Q: What does PBEsol+DMFT give for Fe5Co (space group Amm2)?
A: The largest lasting moment of a d shell in the paramagnet is 0.506 μB, the largest instantaneous moment of a d shell is 1.908 μB and the mass enhancement of the quasiparticles is 1.597.